Computed values

crystal, symmetry, functional, V/N [Å^3/atom]
monoclinic Cs2KSb2, No. 15, r2SCAN+rVV10, 47.7
monoclinic C29H20CoN2O3P, No. 5, r2SCAN+rVV10, 10.6